Simulation summary

AM05 gives Ba$_{3}$Sr$_{3}$Sn$_{2}$O$_{2}$ in R-3m a volume of 29.3 Å³ per atom.
r²SCAN+SOC gives BaCaAg2Zn2 in P-3m1 a volume of 25.5 Å³ per atom.
PET-OMAD-S (machine-learned potential) predicts that Sn$_{2}$Ge$_{3}$SeTe$_{4}$ in R3m has a volume of 27.0 Å³ per atom.
DFT-r2SCAN gives BaMgAuGa$_{2}$ in Imm2 a volume of 23.6 Å³ per atom.
r²SCAN+rVV10 predicts that HfRuPdGa in I-4m2 has a volume of 15.4 Å³ per atom.
DFT-PBEsol predicts that Ru$_{3}$RhAl$_{8}$ in Immm (remark: doubtful: it relaxed to a cell whose proportions differ from the given one's by over 8%) has a volume of 13.7 Å³ per atom.
DFT-r2SCAN gives Ni$_{3}$Pt$_{4}$In in Pmmm a volume of 14.2 Å³ per atom.
EAM (force field) predicts that MoPt$_{3}$ in Pmmm has a volume of 15.2 Å³ per atom.
DFT-PBEsol predicts that LiAgBi2ZrO4Se2 in I-4m2 has a volume of 15.8 Å³ per atom.
PET-OMat-S (machine-learned potential) predicts that MnCoGe in Cmcm has a volume of 12.3 Å³ per atom.
DFT-r2SCAN predicts that orthorhombic perovskite YGaO$_{3}$ has a volume of 11.0 Å³ per atom.
PET-MAD-S 1.6 (machine-learned potential) predicts that RbCl$_{2}$F in Cm has a volume of 31.2 Å³ per atom.